Simulation summary

formula & space group & system & method & remark & result \\
\hline
monoclinic gallium oxide & - & W at the Ga position ($\mathrm{W_{Ga}}$), net charge +3, at the Ga lattice position having 6 O atoms 1.94 to 2.07 Å away & DFT (r2SCAN) & such values missed their lab check, which had only other elements & initial-state Ga 2p binding-energy shift from the perfect crystal (mean over 2 atoms 3.2 Å from the defect's centre, the lower in value of 2 sorts there) 1.27 eV; initial-state Ga 2p binding-energy shift from the perfect crystal (mean over 2 atoms 3.2 Å from the defect's centre, the higher in value of 2 sorts there) 1.46 eV; initial-state Ga 2p binding-energy shift from the perfect crystal (one atom 3.4 Å from the defect's centre, the 3rd highest in value of 3 sorts there) 1.05 eV; initial-state Ga 2p binding-energy shift from the perfect crystal (one atom 3.4 Å from the defect's centre, the 2nd highest in value of 3 sorts there) 1.27 eV; initial-state Ga 2p binding-energy shift from the perfect crystal (mean over 2 atoms 3.4 Å from the defect's centre, the highest in value of 3 sorts there) 1.35 eV \\
wurtzite GaN & P63mc & F on N's site next to O on N's site, charge +1 & DFT (r2SCAN) & such values missed their lab check, which had only other elements & initial-state Ga 2p binding-energy shift from the perfect crystal (one atom 4.7 Å from the defect's centre) 0.33 eV \\
cubic gallium arsenide & - & F at the As position ($\mathrm{F_{As}}$), q = 0 & DFT (r2SCAN) & such values missed their lab check, which had only other elements; one k-point can split like atoms by about 0.3 eV & initial-state Ga 2p binding-energy shift from the perfect crystal (mean over 2 atoms 2.2 Å from the defect's centre) 0.59 eV; initial-state Ga 2p binding-energy shift from the perfect crystal (mean over 2 atoms 2.5 Å from the defect's centre) 0.30 eV; initial-state Ga 2p binding-energy shift from the perfect crystal (mean over 2 atoms 4.2 Å from the defect's centre) -0.01 eV; initial-state Ga 2p binding-energy shift from the perfect crystal (mean over 2 atoms 5.3 Å from the defect's centre) -0.19 eV \\
InGaZnO$_4$ (IGZO) & P2/m & Al-Mg pair ($\mathrm{Al_{Ga}}$–$\mathrm{Mg_{Zn}}$), net charge 0, row-wise ordering of Ga and Zn atoms & DFT (r2SCAN) & such values missed their lab check, which had only other elements & initial-state Ga 2p binding-energy shift from the perfect crystal (one atom 2.6 Å from the defect's centre) 0.09 eV; initial-state Ga 2p binding-energy shift from the perfect crystal (one atom 3.5 Å from the defect's centre) 0.07 eV; initial-state Zn 2p binding-energy shift from the perfect crystal (one atom 3.6 Å from the defect's centre) 0.05 eV; initial-state Zn 2p binding-energy shift from the perfect crystal (mean over 2 atoms 4.3 Å from the defect's centre) 0.06 eV \\